First-principles data

NiY2Si [Amm2] | DFT-r2SCAN | imaginary part of the interband dielectric function at 0.5 eV 40 | imaginary part of the interband dielectric function at 0.75 eV 52 | imaginary part of the interband dielectric function at 1 eV 35 | imaginary part of the interband dielectric function at 1.25 eV 28 | imaginary part of the interband dielectric function at 1.5 eV 19 | imaginary part of the interband dielectric function at 2 eV 18
C4H8N10O2 [P-1] | r2SCAN+rVV10 | pressure coefficient of the band gap dE_g/dP 2.8 meV/GPa | computed ∂Eg/∂(ln V) -0.06 eV | computed dE_g^dir/d ln V -0.06 eV | hydrostatic bulk modulus 20.8 GPa
Au3CaGe [P4/nmm] | DFT-r2SCAN | ρλ figure of merit along the worst transport axis 16.9 ×10⁻¹⁶ Ω m²
C6H4Cu2N4S2 [P2_1/c] | r2SCAN+SOC | magnitude of the valence-band spin splitting 0.00 meV | linear-in-k valence-band spin-splitting parameter 0.00 eV Å | conduction-electron spin splitting 0.00 meV | CB spin-splitting coefficient α 0.00 eV Å
Sn3PtK [I4mm] | DFT-r2SCAN | ρλ figure of merit along the worst transport axis 20.9 ×10⁻¹⁶ Ω m²
C10H12La2O16 [P2_1/c] | r2SCAN+SOC | r²SCAN bandgap including SOC 4.19 eV
GaNiCoHf [F-43m] | DFT-r2SCAN | size of the spin moment per cobalt atom with spin-orbit interaction included 1.46 μ_B | size of the spin moment per nickel atom with spin-orbit interaction included 0.60 μ_B | spin contribution to the total magnetic moment with SOC 1.98 μB per formula unit
C22H17As [P2_1] | r2SCAN+rVV10 | splitting of the top two valence bands 0.00 eV
Cr7P6O24 [P-1] | r2SCAN+U | me* (DOS) 5.9 m₀ | effective density of states for electrons at T = 300 K 3.6e+20 per cm³ | separation between the lowest conduction band and the next one of the same spin 0.00 eV | mdh* 16 m₀ | effective valence band density of states (300 K) 1.6e+21 per cm³ | splitting between the top valence band and the next same-spin band 0.92 eV
Mn9YSi2 [I4_1/amd] | DFT-r2SCAN | atomic volume 15 A^3/atom
CoSrGe3 [I4mm] | DFT-r2SCAN | lightness (L*) 77 | CIELAB a* 0.00 | CIELAB b* -1 | metric chroma C*ab 1
Sn3AlNi12 [P4/mmm] | DFT-r2SCAN | formation enthalpy -0.2 eV atom⁻¹
KLi6BiO6 [R-3m] | DFT-r2SCAN | magnitude of e²qQ/h at the Li site 0.185 MHz | highest Li NQR frequency 0.093 MHz | EFG tensor eigenvalue Vzz for Bi 11.0 ×10²¹ V/m² | EFG asymmetry parameter η at the Bi site 0.00 | magnitude of e²qQ/h at the Bi site 112 MHz | highest Bi NQR frequency 18.7 MHz
Cr2Ba3O8 [C2] | DFT-HSE06 | magnitude of the largest Cr magnetic moment within atomic spheres 0.77 μ_B
Mn4Nb3Ti [P4/mmm] | DFT-r2SCAN | ħω_p (intraband, unscreened) 5.10 eV | lowest principal unscreened plasma frequency 4.87 eV | first (lowest) plasmon energy 11.07 eV | solar absorptance of an opaque sample 40 % | fraction of daylight transmitted by a 10-nm-thick film 8 % | spectral extent of optical hyperbolicity 0.00 eV
PuCs3Sb2Te6 [C2/m] | r2SCAN+rVV10 | Sb–Te nearest-neighbor distance 3.10 angstrom | Pu–Te nearest-neighbor distance 3.15 angstrom | Cs–Te nearest-neighbor distance 3.77 angstrom